DFT results

We ran EAM (force field) on TaCoNiPt in F-43m (remark: doubtful: the cell is unstable against strain in DFT) and found that its stiffness matrix element C11 is 157.1 GPa, its stiffness matrix element C12 is 176.6 GPa and its stiffness matrix element C44 is 77.49 GPa.
We ran PBEsol on Sc2In2AlN5 in R3m (at 20 GPa) and found that its calculated band gap is 1.7 eV.
When rhombohedral V₃W₂C₂N₃ in R3m, No. 160 is calculated with PBEsol, the enthalpy of formation is -0.5 eV atom⁻¹.
We ran SevenNet-0 (machine-learned potential) on Ni5Co2Sn in I4/mmm and found that its shear modulus (VRH average) is 51.71 GPa, its modulus of elasticity (Hill average) is 141.8 GPa, its stiffness matrix element C11 is 234.5 GPa, its stiffness matrix element C12 is 165.5 GPa, its stiffness matrix element C13 is 160.5 GPa and its stiffness matrix element C33 is 210.8 GPa.
When rhombohedral TaNb₂Co₈Al in R3m, No. 160 (nonmagnetic calculation) is calculated with r²SCAN, the density of electronic states g(E) within roughly 0.4 eV on either side of the Fermi level is 1.243 states/eV per atom.
When monoclinic WNb₁₀ in C2/m, No. 12 is calculated with PET-OMat-S (machine-learned potential), the enthalpy of formation is 0.0 eV atom⁻¹.
When rhombohedral Li₂CaAg₂P₂ in R-3m, No. 166 ((10-10) biaxial strain, ε = -1.6%) is calculated with r²SCAN, the lattice constant c is 22.37 Å, the volumetric mass density is 4.610 g cm⁻³, the average distance from each atom to its closest neighbor is 2.585 Å, the shortest Li nearest-neighbour distance is 2.514 Å, the longest center-to-vertex distance in the Li coordination polyhedron is 3.346 Å and the lattice strain Δd/d0 of the (10-10) planes is 1.052 %.
We ran PBEsol on ilmenite-type MnGeO₃ (-1.5% equibiaxial strain in (0001), other strain components zero) and found that its net spin moment is 0.0 μB per atom.